{"formula": "orthorhombic RbGe3As3", "sg": "Pnma, No. 62", "xc": "r²SCAN", "lattice thermal conductivity in its best direction at 300 K by the Boltzmann equation in r2SCAN [W/(m K)]": 4.54}
{"formula": "orthorhombic Na2SiO3", "sg": "Cmc21, No. 36", "xc": "r²SCAN", "lattice thermal conductivity in its best direction at 300 K by the Boltzmann equation in r2SCAN [W/(m K)]": 7.49}
{"formula": "tetragonal Ba2Sr2As2O", "sg": "I4/mmm, No. 139", "xc": "r²SCAN+rVV10", "lattice thermal conductivity in its best direction at 300 K by the Boltzmann equation in r2SCAN [W/(m K)]": 1.96}
{"formula": "monoclinic HgZn2S3", "sg": "Cc, No. 9", "xc": "r²SCAN", "lattice thermal conductivity in its best direction at 300 K by the Boltzmann equation in r2SCAN [W/(m K)]": 2.49}
{"formula": "orthorhombic Mg2SnGeN4", "sg": "Pmn21, No. 31", "xc": "r²SCAN", "lattice thermal conductivity in its best direction at 300 K by the Boltzmann equation in r2SCAN [W/(m K)]": 59.01}
{"formula": "monoclinic La3SbN2", "sg": "P21/m, No. 11", "case": "temperature: 300", "xc": "r²SCAN", "lattice thermal conductivity in its best direction at 300 K by the Boltzmann equation in r2SCAN [W/(m K)]": 4.50, "mean lattice thermal conductivity with one isotope of each element at 300 K by the Boltzmann equation in r2SCAN [W/(m K)]": 2.36, "share of the heat-carrying phonons' scattering that is by four-phonon collisions at 300 K by the Boltzmann equation in r2SCAN [%]": 8.4, "free path beyond which half of the heat is carried at 300 K by the Boltzmann equation in r2SCAN [nm]": 7.5, "lattice thermal conductivity along a at 300 K by the Boltzmann equation in r2SCAN [W/(m K)]": 1.15, "lattice thermal conductivity along b at 300 K by the Boltzmann equation in r2SCAN [W/(m K)]": 4.50}
{"formula": "BiS2", "sg": "C2/m", "xc": "r²SCAN+D4", "lattice thermal conductivity in its best direction at 300 K by the Boltzmann equation in r2SCAN [W/(m K)]": 2.64}
{"formula": "orthorhombic MgCd2Se3", "sg": "Cmc21, No. 36", "case": "temperature: 300", "xc": "r²SCAN+rVV10", "lattice thermal conductivity in its best direction at 300 K by the Boltzmann equation in r2SCAN [W/(m K)]": 4.38, "mean lattice thermal conductivity with one isotope of each element at 300 K by the Boltzmann equation in r2SCAN [W/(m K)]": 3.86, "share of the heat-carrying phonons' scattering that is by four-phonon collisions at 300 K by the Boltzmann equation in r2SCAN [%]": 21.6, "free path beyond which half of the heat is carried at 300 K by the Boltzmann equation in r2SCAN [nm]": 140.9, "lattice thermal conductivity along a at 300 K by the Boltzmann equation in r2SCAN [W/(m K)]": 3.50, "lattice thermal conductivity along b at 300 K by the Boltzmann equation in r2SCAN [W/(m K)]": 3.54}
{"formula": "SrGeSe2", "sg": "P21/c", "case": "temperature: 300", "xc": "r²SCAN", "lattice thermal conductivity in its best direction at 300 K by the Boltzmann equation in r2SCAN [W/(m K)]": 2.89, "mean lattice thermal conductivity with one isotope of each element at 300 K by the Boltzmann equation in r2SCAN [W/(m K)]": 2.10, "share of the heat-carrying phonons' scattering that is by four-phonon collisions at 300 K by the Boltzmann equation in r2SCAN [%]": 8.5, "free path beyond which half of the heat is carried at 300 K by the Boltzmann equation in r2SCAN [nm]": 13.5, "lattice thermal conductivity along a at 300 K by the Boltzmann equation in r2SCAN [W/(m K)]": 2.25, "lattice thermal conductivity along b at 300 K by the Boltzmann equation in r2SCAN [W/(m K)]": 1.19}
{"formula": "LN-type ZnTiO3", "xc": "r²SCAN", "lattice thermal conductivity in its best direction at 300 K by the Boltzmann equation in r2SCAN [W/(m K)]": 5.68}
{"formula": "tetragonal BaCu2O2", "sg": "I41/amd, No. 141", "xc": "r²SCAN", "lattice thermal conductivity in its best direction at 300 K by the Boltzmann equation in r2SCAN [W/(m K)]": 3.21}
{"formula": "double perovskite La2MgTiO6", "xc": "r²SCAN", "lattice thermal conductivity in its best direction at 300 K by the Boltzmann equation in r2SCAN [W/(m K)]": 4.85}
{"formula": "triclinic Ba9Nb2O(CN2)N8", "sg": "P-1, No. 2", "xc": "r²SCAN", "lattice thermal conductivity in its best direction at 300 K by the Boltzmann equation in r2SCAN [W/(m K)]": 0.97}
{"formula": "NaAlO2", "sg": "Pna21", "xc": "r²SCAN", "lattice thermal conductivity in its best direction at 300 K by the Boltzmann equation in r2SCAN [W/(m K)]": 10.72}
{"formula": "tetragonal AgZn2AlSe4", "sg": "I-42m, No. 121", "xc": "r²SCAN+rVV10", "lattice thermal conductivity in its best direction at 300 K by the Boltzmann equation in r2SCAN [W/(m K)]": 3.15}
{"formula": "alpha-Zn3V2O8", "xc": "r²SCAN", "lattice thermal conductivity in its best direction at 300 K by the Boltzmann equation in r2SCAN [W/(m K)]": 3.81}
{"formula": "KAlTe2", "sg": "I4/mcm", "xc": "r²SCAN", "lattice thermal conductivity in its best direction at 300 K by the Boltzmann equation in r2SCAN [W/(m K)]": 3.84}
{"formula": "monoclinic Ca2Zr3O8", "sg": "C2/m, No. 12", "xc": "r²SCAN", "lattice thermal conductivity in its best direction at 300 K by the Boltzmann equation in r2SCAN [W/(m K)]": 7.36}
{"formula": "thortveitite-type In2Si2O7", "xc": "r²SCAN", "lattice thermal conductivity in its best direction at 300 K by the Boltzmann equation in r2SCAN [W/(m K)]": 10.90, "rise in the lattice thermal conductivity in r2SCAN at 300 K with one isotope of each element [%]": 0.18}
{"formula": "monoclinic CuMgInTe3", "sg": "Cm, No. 8", "xc": "r²SCAN", "lattice thermal conductivity in its best direction at 300 K by the Boltzmann equation in r2SCAN [W/(m K)]": 7.35}
{"formula": "triclinic NdMoO4Br", "sg": "P-1, No. 2", "xc": "r²SCAN", "lattice thermal conductivity in its best direction at 300 K by the Boltzmann equation in r2SCAN [W/(m K)]": 1.44}
{"formula": "monoclinic LaPN2", "sg": "C2/c, No. 15", "xc": "r²SCAN", "lattice thermal conductivity in its best direction at 300 K by the Boltzmann equation in r2SCAN [W/(m K)]": 6.18}
{"formula": "orthorhombic BaW2O6", "sg": "Cmcm, No. 63", "case": "temperature: 300", "xc": "r²SCAN", "remark": "without scattering by electrons; metallic, and in good metals electrons carry most of the heat; the lattice part leaves out scattering by electrons, so may be too high", "lattice thermal conductivity in its best direction at 300 K by the Boltzmann equation in r2SCAN [W/(m K)]": 16.06, "mean lattice thermal conductivity with one isotope of each element at 300 K by the Boltzmann equation in r2SCAN [W/(m K)]": 9.65, "lattice thermal conductivity along a at 300 K by the Boltzmann equation in r2SCAN [W/(m K)]": 5.73, "lattice thermal conductivity along b at 300 K by the Boltzmann equation in r2SCAN [W/(m K)]": 6.89, "lattice thermal conductivity along c at 300 K by the Boltzmann equation in r2SCAN [W/(m K)]": 16.06}
{"formula": "Mg2Cd3Se5", "sg": "Cmc21", "case": "temperature: 300", "xc": "r²SCAN", "lattice thermal conductivity in its best direction at 300 K by the Boltzmann equation in r2SCAN [W/(m K)]": 4.49, "mean lattice thermal conductivity with one isotope of each element at 300 K by the Boltzmann equation in r2SCAN [W/(m K)]": 3.77, "share of the heat-carrying phonons' scattering that is by four-phonon collisions at 300 K by the Boltzmann equation in r2SCAN [%]": 16.1, "free path beyond which half of the heat is carried at 300 K by the Boltzmann equation in r2SCAN [nm]": 155.3, "lattice thermal conductivity along a at 300 K by the Boltzmann equation in r2SCAN [W/(m K)]": 3.20, "lattice thermal conductivity along b at 300 K by the Boltzmann equation in r2SCAN [W/(m K)]": 3.42}